Within LDA, SeAsPO₆F₂ (P3, #143) (remark: doubtful: it includes the strain energy of another functional's geometry) is found to have a ΔEf of -1.7 eV per atom.
Within r2SCAN+SOC, the potassium calcium bismuth arsenide K₄Ca₄Bi₃As (I4mm, #107) (remark: doubtful: it includes the strain energy of another functional's geometry) is found to have a ΔEf of -0.9 eV per atom.
Within LDA, MgB₂Se₂S₂ (Cm, #8) is found to have a ΔEf of -0.5 eV per atom.
Within PET-OMat-S (machine-learned potential), the Y-La-Cu compound Y₂LaCu (P4mm, #99) is found to have a ΔEf of -0.1 eV per atom.
Within r2SCAN, HfRuSi (Pnma) is found to have a ΔEf of -1.0 eV per atom.
the Ta-Cr-Mn-Co compound Ta₂CrMnCo₂ (C2/m, #12) was studied in r2SCAN (remark: doubtful), where its ΔEf equals -0.1 eV per atom.
lanthanum yttrium oxide (LaYO₃) (P2₁/m, #11) was studied in MS1 (remark: doubtful: it includes the strain energy of another functional's geometry), where its ΔEf equals -3.6 eV per atom.
the cadmium titanium nitride CdTiN₂ (R3̄m, #166) was studied in PBEsol, where its ΔEf equals -0.6 eV per atom.